compound; symmetry; system; method; result
SnO; -; sheet, +6% biaxial strain in its plane; SevenNet-0 (machine-learned potential); "E_strained − E_unstrained 51.18 meV atom⁻¹; mean in-plane 2D stress (positive = tensile) 3.207 N/m"
SrAgNiAs2; I-4m2; +1% biaxial strain in the (001) plane; DFT (PBEsol); theoretical Eg 0.00 eV
HfTe2; P-3m1; -; rev-vdW-DF2; "DOS near EF (about ±0.2 eV) 0.231 states/eV per atom; average Fermi velocity 4.171 10⁵ m/s; shear modulus (VRH average) 19.88 GPa; E_VRH 48.34 GPa; C11 82.69 GPa; C12 16.68 GPa"
LaSc2N3; P-3m1; -; PET-OMAD-S (machine-learned potential); volume 13.2 A^3/atom